Calculated properties

a-InGaZnO4 model prepared by cooling at 270 K/ps, O atom (of those within 4 Å) whose 1s level changes most at an O vacancy (charge 0) by r2SCAN meta-GGA (remark: such values missed their lab check; a learned potential made the glass; some sites may ionize in a larger cell; some sites aren't minima in HSE06; some sites include a lasting rearrangement of the glass) -> absolute value of C_Q(¹⁷O), averaged over 32 sites 3.65 MHz, smallest absolute ¹⁷O quadrupole coupling constant C_Q among 32 sites 1.28 MHz, unsigned ¹⁷O QCC (C_Q), max. over 32 sites 5.96 MHz, 1σ scatter of absolute ¹⁷O C_Q values over 32 sites 1.36 MHz, ¹⁷O C_Q magnitude (mean of the 3 sites with 2 Ga and 1 Zn neighbors) 4.49 MHz, size of the quadrupole coupling C_Q of ¹⁷O (mean over the 3 sites where it's bonded to 2 In, 1 Ga and 1 Zn) 2.48 MHz